orthorhombic Pca2₁ Hf0.5Zr0.5O2, (111) film, biaxial strain ε = +3%, one quasi-random cation arrangement in a Hf16Zr16O64 cell; DFT (LDA) (remark: not checked against measurements); lattice constant a 5.266 Å; lattice constant b 5.061 Å; lattice constant c 5.061 Å